Calculated properties

formula & symmetry & method & remark & magnetic moment [μB/atom] \\
\hline
ZnSb2O4 & Pbcn & r²SCAN+rVV10 & - & 0.00 \\
hexagonal Cu₂NiSn₃ & P6₃/mmc, no. 194 & DFT-LDA & - & 0.00 \\
hexagonal Hg₂Ti & P6₃/mmc, no. 194 & r2SCAN meta-GGA & - & 0.00 \\
orthorhombic AsLiSiTe & Pca2₁, no. 29 & r2SCAN meta-GGA & - & 0.00 \\
Zn3Ge7P6 & I-43m & r2SCAN meta-GGA & - & 0.00 \\
orthorhombic arsenic trisulfide (As₂S₃) & Pmn2₁, no. 31 & r²SCAN+rVV10 & - & 0.00 \\
N2H8ThW6S20Br8Cl6 & P-1 & HSE06+D3 & - & 0.00 \\
triclinic Na₃AgMg₄(PO₄)₄·4H₂O & P1, no. 1 & HSE06 hybrid DFT & - & 0.00 \\
K2B3C2N & C2 & r²SCAN+rVV10 & - & 0.00 \\
orthorhombic Al₂Cu₆HfSi₂Zn₂ & Immm, no. 71 & r2SCAN meta-GGA & - & 0.00 \\
Co7Ni & P-6m2 & r2SCAN meta-GGA & - & 1.64 \\
YScO3 & R3c & HSE06 hybrid DFT & - & 0.00 \\
PbZn5BeIn8Se20 & I-4 & r²SCAN+rVV10 & - & 0.00 \\
tetragonal AlRh₂Sn & P4/mmm, no. 123 & r2SCAN meta-GGA & - & 0.00 \\
orthorhombic K₃S₄Ta & Pnma, no. 62 & r²SCAN+rVV10 & - & 0.00 \\
orthorhombic AgCsTe & Cmcm, no. 63 & HSEsol & - & 0.00 \\
monoclinic B₄Ni₅ & P2₁/m, no. 11 & revTPSS & - & 0.00 \\
monoclinic AlCuP₄ & P2₁/c, no. 14 & r2SCAN meta-GGA & - & 0.00 \\
Ti3Pt2C2 & R-3m & r2SCAN meta-GGA & - & 0.00 \\
tetragonal Cl₄GdLi & I4₁/a, no. 88 & r2SCAN meta-GGA & the magnetic order is undecided & 1.17 \\
tetragonal B₃₀Ba₇ & P4/mmm, no. 123 & r2SCAN meta-GGA & - & 0.00 \\
tetragonal LaRu₃SnZr₄ & P4/nmm, no. 129 & r2SCAN meta-GGA & the magnetic order is undecided & 0.00 \\
tetragonal NiPd₃ & P4/nmm, no. 129 & r2SCAN meta-GGA & - & 0.46 \\
rhombohedral Al₅Pd₃ & R-3m, no. 166 & r2SCAN meta-GGA & - & 0.00 \\